| formula | space group | case | functional | result |
|---|---|---|---|---|
| orthorhombic HfAl₂PbO₆ | Amm2 | - | CAM-B3LYP | theoretical band-gap energy 7.84 eV |
| tetragonal MnSr₂Ge₂OS₆ | P-42₁m | FM | GGA-PBEsol | formation enthalpy -1.24 eV/atom |